We ran r²SCAN on tetragonal Ta2Ba3N5F2 (I4/mmm) and found that its magnetisation is 0.019 T and its spin polarisation at Fermi level is -39 %.

We ran r2SCAN+rVV10 on tetragonal MgNaSb (P4/nmm) and found that its electron density of states mass is 1.1 m_e, its effective density of conduction states at 300 K is 2.9e+19 per cm³, its distance to the next conduction band is 0.00 eV, its hole mass is 0.47 m_e, its hole density of states mass is 2.6 m_e and its effective density of valence states at 300 K is 1.1e+20 per cm³.